Simulation summary

PBEsol gives Ni at the Σ7(321)[-111] symmetric tilt GB in fcc Cu (GB solute coverage = 1.05 atoms nm⁻²) (remark: the same calculation in r2SCAN missed its lab check; the solute's site lies off the boundary plane) a segregation energy from its most stable site in bulk Cu (negative if bound) (most stable site) of 0.01 eV.